Calculated properties

Within DFT (LDA), orthorhombic CuAgCaSi2 in F222, orthorhombic is found to have a density of states within about 0.4 eV of the Fermi energy of 0.320 states/eV per atom.

monoclinic SnHgAu2SSe3 in Cm, monoclinic (using the Ag2HgSnSSe3 cell parameters) was studied in DFT (r2SCAN) (remark: doubtful: this method may have relaxed the cell to another structure than the given one; without LO-TO splitting), where its highest phonon wavenumber at q = 0 (without LO–TO splitting) equals 317 cm-1.